DFT results

[r2SCAN] Sr₂OTe in P4/nmm: heat of formation = -2.25 eV atom⁻¹